ReTaB4 in P-6m2 by SevenNet-l3i5 (machine-learned potential) → energy of formation -0.34 eV per atom
SnVSe4, 2D slab by LDA → energy of formation -0.39 eV per atom
B2NP in P-6m2 by LDA → energy of formation 0.11 eV per atom
NbZr5C3N3 in P3m1 by PBE → energy of formation -1.30 eV per atom
ZrSi in Cmcm by PBE → energy of formation -0.50 eV per atom [lab value: ZrSi (phase not stated): formation enthalpy -155 kJ/mol, or -0.802 eV/atom (298 K)]
SnGeO4 in Pnc2 by PBE → energy of formation -1.57 eV per atom
In3Sb3SeTe8 in Cm by PET-OMat-S+D3(BJ) (machine-learned potential) → energy of formation -0.22 eV per atom
TaNbO4 in P-421m by PBEsol (remark: doubtful: it includes the strain energy of another functional's geometry) → energy of formation -2.67 eV per atom
hexagonal HgO in P3121 by LDA → energy of formation -0.70 eV per atom [lab value: formation enthalpy -90.5 kJ/mol (yellow, hexagonal)]
NbTaC2 in Cm by PET-MAD-S 1.6 (machine-learned potential) → energy of formation -0.72 eV per atom
VNbCN in R3m by PBE → energy of formation -0.78 eV per atom
HfCrN2 in P-6m2 by PET-OMat-S (machine-learned potential) → energy of formation -0.88 eV per atom
HfTiCN in P4/mmm by RPBE → energy of formation -1.33 eV per atom
Nb5TaAs6 in P-6m2 by r2SCAN → energy of formation -0.77 eV per atom
NbTi2VSi4 in Pmmm by revTPSS (remark: doubtful: it includes the strain energy of another functional's geometry) → energy of formation -0.52 eV per atom
Ge7Si5 in P3m1 by LDA (remark: doubtful: it includes the strain energy of another functional's geometry) → energy of formation 0.04 eV per atom
W2SSe3 in Pmn21 by r2SCAN+rVV10 → energy of formation -0.69 eV per atom
Ga2SeS, 2D slab by PET-OMat-S+D3(BJ) (machine-learned potential) → energy of formation -0.57 eV per atom
TaSr2O2S2 in Imm2 by r2SCAN (remark: doubtful: it includes the strain energy of another functional's geometry) → energy of formation -2.39 eV per atom
TaTiHfN3 in P3m1 by PBEsol (remark: doubtful: it includes the strain energy of another functional's geometry) → energy of formation -1.87 eV per atom
Sn4SSe3 in Cm by r2SCAN+rVV10 (remark: doubtful: the k-mesh, or the interpolation on it, may be too coarse) → energy of formation -0.49 eV per atom
Ru4Ge3Si in R3 by PET-MAD-S 1.6 (machine-learned potential) → energy of formation -0.35 eV per atom
Li2PdSe2 in Immm by r2SCAN → energy of formation -0.91 eV per atom
YCo2Si2 in I4/mmm by vdW-DF2 (remark: doubtful: it includes the strain energy of another functional's geometry) → energy of formation -0.56 eV per atom